Computed values

r2SCAN+rVV10 predicts that neutral H_i in LaCrP2O8 [P-3, no. 147] (36-atom cell, chemical potentials of the pure elements) (remark: doubtful: it includes the strain energy of another functional's geometry) has a formation energy of 1.8 eV.
LDA gives RhNiCu2 [I-4m2, no. 119] a density of states within about 0.2 eV of the Fermi level of 1.407 states/eV per atom, a mean Fermi velocity of 1.525 10⁵ m/s, a spin polarisation near the Fermi level of -19.07 % and a largest spin moment on one atom of 0.291 μB.
LDA (VWN) predicts that the (11-20) surface plane of La3BiS2 [P-3m1, no. 164] (6.4 Å slab) (remark: doubtful: it includes the strain energy of another functional's geometry) has a surface energy of 1.1 J/m2.
LDA gives a (10-10) film of Ca2YGa6 (about 13 Å thick ({11-20} on the underlying hexagonal axes), with Cd for the outermost Ca) a work function of 4.7 eV.
r2SCAN+D3(BJ)-ATM predicts that neutral V_In (site 6 of 6) in ZnIn6GeN8 [Pm, no. 6] (32-site supercell) has a net spin moment of the cell of 3 μB and a largest spin moment on one atom of 0.655 μB.
PBEsol predicts that Ba_Sr in Sr2Ag4GaSn3 [C222, no. 21] (1/6 substitution) has a density of states within about 0.4 eV of the Fermi level of 0.454 states/eV per atom.
HSE06 predicts that a neutral Ga vacancy in YbGa2Al2 [I4/mmm] (25-atom cell) has a density of states within about 0.4 eV of the Fermi level of 0.235 states/eV per atom.
BEEF-vdW predicts that Ni2CuAl4 [I4/mmm, no. 139] has a density of states within about 0.4 eV of the Fermi level of 0.398 states/eV per atom.
r²SCAN gives Ga_Si (6-fold site) in Nb10Si7 [P-31m, no. 162] (1/14 substitution) a density of states within about 0.4 eV of the Fermi level of 0.470 states/eV per atom.
rVV10 predicts that neutral V_P in HgP2 [P-3m1, no. 164] (27-site supercell) has a density of states within about 0.4 eV of the Fermi level of 0.216 states/eV per atom.
HISS gives S_I in a sheet of CdI2 (cadmium iodide) (1/24 substitution) (remark: doubtful) an ionization potential of 7.4 eV.
MACE-MPA-0 (machine-learned potential) gives a neutral Co-on-Ni antisite (site 3 of 3) in CoNi7 [P-6m2] (24-atom cell, Ni-rich) a formation energy of -0.2 eV.
r²SCAN predicts that Au_Ni in HfPdNiAl [P6_3mc, no. 186] (1/8 substitution) has a substitution energy of 0.0 eV.
r2SCAN+D3(BJ) predicts that hexagonal Sb2Te has a density of states within about 0.4 eV of the Fermi level of 0.156 states/eV per atom.
r²SCAN gives Al2Se2S [P1, no. 1] a calculated band gap of 2.3 eV.
TM gives B2 RuAl [Pm-3m] a density of states within about 0.4 eV of the Fermi level of 0.765 states/eV per atom.
WC gives a (100)-oriented slab of BaMgAu2Zn (≈9 Å thick, Au → Ag substitution at the outermost Au sites) a work function of 2.7 eV.
rVV10 gives a sheet of Hf2TiSnS8 [C2/m] (2 layers) a calculated band gap of 0.6 eV.
PBEsol gives the (110) surface of MgHgS2 [Pmc21] (10.6 Å film) an ionization potential of 6.1 eV.
r²SCAN predicts that Zr2Co2Zn [C2/m] has a density of 7.788 g/cm³, a mean distance to the nearest neighbour of 2.465 Å and a mean distance from Zr to its 15 nearest neighbours of 2.989 Å.
rev-vdW-DF2 predicts that Ge4Ga4Bi4SeS3 [P3m1] has a density of states within about 0.4 eV of the Fermi level of 0.094 states/eV per atom and an energy of mixing from GeGaBiSe and GeGaBiS in the P3m1 structure of -0.734 meV/atom.
r²SCAN predicts that the (10-10) surface plane of Mn2Ga2Ge [P-3m1, no. 164] (10.6 Å slab) (remark: doubtful) has a work function of 4.3 eV.
PET-OMat-S (machine-learned potential) gives neutral Mn_Ti (next to 12 Mn and 4 Ti) in TiMn3 [P3m1, no. 156] (36-atom host supercell, Mn-rich regime) a formation energy of 0.0 eV.
PBEsol+D3(BJ) predicts that a (100)-oriented slab of Mg4CuZn (approximately 13 Å thick) has a density of states within about 0.2 eV of the Fermi level of 0.429 states/eV per atom.